Calculated properties

P2O5 (space group Fdd2) by r2SCAN meta-GGA -> 3p-projected electron count per P site in the occupied bands 1.1, normalized first moment of the occupied P 3p projected density of states about the VBM -5.72 eV, 2p-projected electron count per O site in the occupied bands 4.9, normalized first moment of the occupied O 2p projected density of states about the VBM -2.86 eV
antimony selenoiodide (space group #62) by r2SCAN+rVV10 shifted to the HSE06 gap -> index of refraction along a at a wavelength of 589 nm 3.43, refractive index n_b at 589 nm 4.39, n (E ∥ c, λ = 589 nm) 4.25
Cu2Pd3Y (space group #191) by r2SCAN meta-GGA -> principal component of the electric field gradient at the yttrium site 4.33 ×10²¹ V/m², η of the EFG at Y 0.00, principal component of the electric field gradient at the palladium site -10.4 ×10²¹ V/m², η of the EFG at Pd 0.35, magnitude of C_Q(Pd) 167 MHz, highest-frequency Pd NQR line 48.8 MHz
CaSe2 (space group #140) by r2SCAN meta-GGA -> average Ca Bader charge 1.50 e, average Se Bader charge -0.75 e
BaMgPt (space group #62) by r2SCAN meta-GGA -> magnitude of C_Q(Mg) 4.39 MHz, highest-frequency Mg NQR line 1.31 MHz
I2La2MgN2 (space group #139) by r2SCAN+rVV10 -> formation energy -1.59 eV/atom
Mo5Ta4Zr (space group #123) by r2SCAN meta-GGA -> interband part of Im ε(ω) at a photon energy of 0.5 eV 80, interband part of Im ε(ω) at a photon energy of 0.75 eV 39, interband part of Im ε(ω) at a photon energy of 1 eV 32, interband part of Im ε(ω) at a photon energy of 1.25 eV 31, interband part of Im ε(ω) at a photon energy of 1.5 eV 17, interband part of Im ε(ω) at a photon energy of 2 eV 16
B2Ir2RhSc (space group #65) by r2SCAN meta-GGA -> average volume per atom 12.7 Å³ per atom